Computed values

Cu2ScLaO4 (P-3m1) was studied in GGA-PBEsol, where its ΔHf equals -2.23 eV atom⁻¹.
Within HSE06+D3(BJ), GaIn3Te2SeS (Cm) (+2.25% shear strain between [001] and [010]) is found to have a computed band gap Eg of 1.13 eV.